At the DFT-r2SCAN level, Si-site P near the boundary between SiO₂ and polar-face 4H-SiC (2.3 Å into the amorphous SiO2 from interface 2, the C face, (000-1), of 4H-SiC against SiO2, at a site bonded to 1 C + 3 O) (remark: one site in one model; a metastable level in HSE06; the same calculation in HSE06 missed its lab check) shows a trap energy E_T − E_V for the 0/-1 transition, with E_V of 4H-SiC of 1.86 eV.